We ran r²SCAN on AlSnF7 [Imma] and found that its ρ_calc is 3.63 g/cm³, its energy relative to the most stable decomposition products is 22 meV per atom and its cohesion energy is 4.60 eV/atom.
We ran r²SCAN on Mo2Fe2SiAs [#26] and found that its ρ_calc is 8.32 g/cm³, its energy relative to the most stable decomposition products is 129 meV per atom, its cohesion energy is 4.84 eV/atom and its DOS at the Fermi level is 0.50 per eV per atom.
When LaCr3As3 [Pnma] is calculated with r2SCAN+rVV10, the ρ_calc is 6.29 g/cm³, the energy relative to the most stable decomposition products is 170 meV per atom, the cohesion energy is 4.11 eV/atom and the DOS at the Fermi level is 0.32 per eV per atom.
When CuMgV2O6 [C2221] is calculated with r2SCAN+U, the ρ_calc is 3.72 g/cm³ and the energy relative to the most stable decomposition products is 176 meV per atom.
When NiSc2Ti3N6 [#12] is calculated with r²SCAN, the ρ_calc is 4.87 g/cm³, the energy relative to the most stable decomposition products is 54 meV per atom, the cohesion energy is 6.29 eV/atom and the DOS at the Fermi level is 0.19 per eV per atom.
When MgSnN2 [Pna21] is calculated with r²SCAN, the ρ_calc is 5.10 g/cm³, the energy relative to the most stable decomposition products is -111 meV per atom and the cohesion energy is 4.14 eV/atom.
When antimony arsenide [#166] is calculated with r²SCAN, the ρ_calc is 5.54 g/cm³, the energy relative to the most stable decomposition products is 24 meV per atom, the cohesion energy is 2.68 eV/atom and the DOS at the Fermi level is 0.13 per eV per atom. As measured, SbAs (allemontite, R-3m) has a density of 6 g/cm³.
When beryllium aluminum oxide [#62] is calculated with r²SCAN, the ρ_calc is 3.71 g/cm³, the energy relative to the most stable decomposition products is -17 meV per atom and the cohesion energy is 6.42 eV/atom. In the lab, it shows a density of 3.71 g/cm³ (chrysoberyl).
We ran r2SCAN+U on Cu2VO3 [#12] and found that its ρ_calc is 5.61 g/cm³, its energy relative to the most stable decomposition products is 39 meV per atom and its DOS at the Fermi level is 0.23 per eV per atom.
When W3Te [P4/nmm] is calculated with r²SCAN, the ρ_calc is 14.61 g/cm³, the energy relative to the most stable decomposition products is 225 meV per atom, the cohesion energy is 6.36 eV/atom and the DOS at the Fermi level is 0.43 per eV per atom.
When Cu2Mg2O3 [Pm] is calculated with r²SCAN, the ρ_calc is 5.28 g/cm³, the energy relative to the most stable decomposition products is 38 meV per atom, the cohesion energy is 4.70 eV/atom and the DOS at the Fermi level is 0.09 per eV per atom.
When Zn3HfO5 [Pc] is calculated with r²SCAN, the ρ_calc is 7.29 g/cm³, the energy relative to the most stable decomposition products is 30 meV per atom and the cohesion energy is 5.10 eV/atom.
When LiCuMgCrO4 [#10] is calculated with r2SCAN+U, the ρ_calc is 4.90 g/cm³ and the energy relative to the most stable decomposition products is 78 meV per atom.
We ran r²SCAN on Zn3GeO5 [#4] and found that its ρ_calc is 5.00 g/cm³, its energy relative to the most stable decomposition products is 38 meV per atom and its cohesion energy is 4.19 eV/atom.
We ran r2SCAN+rVV10 on HgMoSe2 [R3m] and found that its ρ_calc is 8.43 g/cm³, its energy relative to the most stable decomposition products is 20 meV per atom and its cohesion energy is 3.58 eV/atom.
When AlZrF7 [C2/m] (no spin) is calculated with r2SCAN+U+rVV10, the ρ_calc is 3.98 g/cm³.
We ran r2SCAN+rVV10 on Mg3Sb2As4 [#12] and found that its ρ_calc is 4.73 g/cm³, its energy relative to the most stable decomposition products is 152 meV per atom and its cohesion energy is 2.88 eV/atom.
When CoScZrO5 [#2] is calculated with r2SCAN+U, the ρ_calc is 5.35 g/cm³ and the energy relative to the most stable decomposition products is 29 meV per atom.
When SbI2Cl [#2] is calculated with r2SCAN+rVV10, the ρ_calc is 4.40 g/cm³, the energy relative to the most stable decomposition products is 34 meV per atom and the cohesion energy is 2.33 eV/atom.
When AgAu6Zn2Al [P4mm] is calculated with r2SCAN+rVV10, the ρ_calc is 14.87 g/cm³, the energy relative to the most stable decomposition products is 15 meV per atom, the cohesion energy is 3.51 eV/atom and the DOS at the Fermi level is 0.25 per eV per atom.
We ran r²SCAN on Fe7Ta3O18 [#149] and found that its ρ_calc is 6.04 g/cm³ and its cohesion energy is 5.98 eV/atom.
When Cr2Si [#63] is calculated with r²SCAN, the ρ_calc is 5.77 g/cm³, the energy relative to the most stable decomposition products is 63 meV per atom, the cohesion energy is 4.01 eV/atom and the DOS at the Fermi level is 0.54 per eV per atom.
When InWO3 [#201] is calculated with r²SCAN, the ρ_calc is 7.98 g/cm³, the energy relative to the most stable decomposition products is 137 meV per atom and the cohesion energy is 5.53 eV/atom.
When BaAg4O3 [#82] is calculated with r²SCAN, the ρ_calc is 6.47 g/cm³, the energy relative to the most stable decomposition products is 72 meV per atom and the cohesion energy is 3.56 eV/atom.
When GeSb2Se7 [P-1] is calculated with r2SCAN+rVV10, the ρ_calc is 4.83 g/cm³, the energy relative to the most stable decomposition products is 60 meV per atom and the cohesion energy is 3.03 eV/atom.
We ran r2SCAN+U on FePtInO5 [#160] and found that its ρ_calc is 7.80 g/cm³ and its energy relative to the most stable decomposition products is 211 meV per atom.
We ran r²SCAN on FeCoAg2 [#139] and found that its ρ_calc is 9.38 g/cm³, its energy relative to the most stable decomposition products is 512 meV per atom, its cohesion energy is 3.38 eV/atom and its DOS at the Fermi level is 0.45 per eV per atom.
We ran r2SCAN+rVV10 on ordered InTe0.5Se2.5 [#1] and found that its ρ_calc is 5.48 g/cm³, its energy relative to the most stable decomposition products is 24 meV per atom, its cohesion energy is 3.07 eV/atom and its DOS at the Fermi level is 0.02 per eV per atom.
We ran r2SCAN+rVV10 on Cu5GaO3S [#7] and found that its ρ_calc is 6.27 g/cm³, its energy relative to the most stable decomposition products is 79 meV per atom and its cohesion energy is 4.32 eV/atom.
We ran r2SCAN+rVV10 on Ba3Sb2 [I-42d] and found that its ρ_calc is 5.01 g/cm³, its energy relative to the most stable decomposition products is -16 meV per atom and its cohesion energy is 3.75 eV/atom.
When PtO(OH)2 [#19] is calculated with r²SCAN, the ρ_calc is 8.08 g/cm³, the energy relative to the most stable decomposition products is 132 meV per atom and the cohesion energy is 3.85 eV/atom.
We ran r2SCAN+rVV10 on NiAuO2(NO3) [#176] and found that its ρ_calc is 5.67 g/cm³, its energy relative to the most stable decomposition products is 148 meV per atom and its cohesion energy is 3.86 eV/atom.